Simulation summary

| Compound | Space group | System | Theory | Remark | Result |
|---|---|---|---|---|---|
| CdScAu | P-62m | on the lattice of MgScAu | r²SCAN-L | - | calculated band gap 0.00 eV |
| zirconium titanate (ZrTiO4) | I41md | at 12 GPa | LDA+U | - | electron effective mass 0.99 m_e |
| CrMo2SiN2 | P4mm | - | WC | doubtful: it includes the strain energy of another functional's geometry | formation energy -0.32 eV/atom |
| KPbF3 | Pm-3m | - | PBEsol+D3 | - | elastic constant C44 2.34 GPa; Poisson's ratio (Hill average) 0.383; longitudinal speed of sound in a polycrystal 3.807 km/s; transverse speed of sound in a polycrystal 1.657 km/s; elastic Debye temperature 201.3 K |
| Ta2Ir5RuGe4 | I4/mmm | +2.4% biaxial strain in the (001) plane | r²SCAN+SOC | - | density of states within about 0.4 eV of the Fermi level 0.567 states/eV per atom |
| MgCdS2 | Cm | - | r2SCAN | - | energy relative to the Pmc21 order 2.651 meV/atom |
| TiVMn2S8 | P-1 | P-1 order with 33% unlike pairs | HSE06 | - | calculated band gap 0.00 eV |
| InGa3PSb3 | Amm2 | -1.5% biaxial strain in the (100) plane | PET-MAD-S 1.6 (machine-learned potential) | - | energy relative to the unstrained cell 4.271 meV/atom; mean in-plane stress, positive in tension -1.686 GPa |
| MgZnO2 | C2/m | -1.5% biaxial strain in the (001) plane | rigid-ion Morse (force field) | - | energy relative to the unstrained cell 4.950 meV/atom; mean in-plane stress, positive in tension -5.841 GPa |
| copper aluminum ditelluride (CuAlTe2) | Pm | - | rev-vdW-DF2 | - | electron effective mass 0.42 m_e |
| NaGaBi | C2/m | - | PBEsol | doubtful | volume 28.4 Å³/atom |
| bismuth oxysulfide (Bi2O2S) | Pnnm | +1.5% biaxial strain in the (100) plane, other dimensions held | r2SCAN | - | energy relative to the unstrained cell 3.749 meV/atom; mean in-plane stress, positive in tension 2.383 GPa |